Calculated properties

Task: estimate the rev-vdW-DF2//r²SCAN+rVV10 result for the reaction HBr(g) → Br(surface) + 1/2 H2(g) on bare Ru(101̄0) following bromine adsorption, 8.7 × 10¹⁴ cm⁻² Br added (0.92 nm² surface cell) (remark: r2SCAN+rVV10 missed its lab check; r2SCAN+rVV10's magnetism here may be an artefact).
Answer: cumulative average reaction energy up to this coverage, starting from zero -1.72 eV

Q: What does r2SCAN give for In dopant on the Ga sublattice at the P-core Lomer dislocation (pure edge) in gallium monophosphide (GaP) (F4̄3m) (Burgers vector 1/2⟨110⟩, line along ⟨110⟩, glide plane (001), core structure: 5/7 ring, one defect per 15.4 Å of line) (remark: this method missed its lab check in Si; the crystal between the cell's cores is strongly sheared)?
A: The segregation energy to the dislocation for charge state 0, sign chosen so that positive means attraction is 0.66 eV.

Task: estimate the r²SCAN+rVV10 result for a vacuum-separated ZrO₂ (1̄11) slab containing 6 cation layers and constructed from the monoclinic structure (space group P21/c) (indium doping in the outermost cation plane, 2 In in place of Zr plus 1 O vacancy per 44 Å², bare surfaces) (remark: not checked against measurements).
Answer: effective coordination number averaged over In sites 5.35, average In bond length 2.178 Å, mean In Bader charge 1.92 e, In–In NN distance 3.37 Å, distance from the O vacancy to the nearest In atom 2.20 Å and mean bond-vector change far from the dopant atoms 0.01 Å

Task: estimate the RPBE result for B at the fcc Cu Σ7 (111) twist GB (0.86 at/nm² of solute) (remark: the same calculation in r2SCAN missed its lab check).
Answer: segregation energy at the most favorable segregation site, referenced to the lowest-energy bulk Cu site (negative means segregation is favorable) -0.48 eV